Simulation summary

| crystal | space group | system | method | result |
|---|---|---|---|---|
| 1T-TiS2 | P-3m1 | - | rVV10 | density of electronic states g(E) within roughly 0.4 eV on either side of the Fermi level 0.246 states/eV per atom |
| ordered In0.6Ga0.2Al0.2Sb | No. 44 | neutral point defect Ga_Sb (site 3 of 5), 30-atom simulation cell | r2SCAN+D3(BJ) | calculated largest Eg near the Fermi energy 0.259 eV; calculated HOMO-LUMO energy gap ΔEHL 0.000 eV |
| Mg6Rh2Pd | No. 164 | - | r2SCAN+rVV10 | calculated energy gap 0.00 eV |
| Pd2Au4In3(001) surface | No. 15 | 7.6 Å thick layer | GGA-PBEsol | γ_surf 0.95 J/m^2 |